Simulation summary

## Al-doped 4H-SiC (10^17.8 cm⁻³) grown at 1200 °C with an anion share of 1
r2SCAN results
log10 hole carrier concentration (cm-3): 17.31
supersaturation expressed as a chemical potential difference: -0.874 eV